Formula & System & Theory & Remark & q_Bader(Li) [e] & Bader volume of Li [Å^3] & Magnetic moment of Li [μ_B] & Distance between Li and the closest atom [Å] \\
\hline
substitutional Li on the W site in amorphous Ni₅₅W₄₅ & averaged over sites & r2SCAN meta-GGA & a learned potential made the glass & 0.83 & 2.9 & 0 & 2.39 \\